Computed values

Task: estimate the PBEsol result for tantalum titanium nitride (TaTiN₂) (space group P-62m).
Answer: mean atomic volume 10.1 Å^3/atom

Q: What does PBEsol give for Mg₄Rh₃Ir intermetallic (space group R-3m)?
A: The lowest optical phonon frequency at Γ (imaginary shown as negative) is 85.03 cm-1, the phonon-induced electrical resistivity parallel to the basal plane at room temperature is 7.611 micro-ohm cm, the ρ_ph(300 K) along c is 7.920 micro-ohm cm, the λ is 0.317 and the 300 K electron mean free path is 11.37 nm.

Q: What does HSE06 give for ordered YAgSe₁.₅S₀.₅ (space group Cm) (at 4 gigapascals)?
A: The calculated E_g is 2.35 eV.

Task: estimate the r2SCAN result for ordered Cd₀.₇₅Hg₀.₂₅S₀.₅Te₀.₅ (space group R3m) (remark: without LO-TO splitting).
Answer: highest phonon wavenumber at q = 0 (without LO–TO splitting) 274 cm-1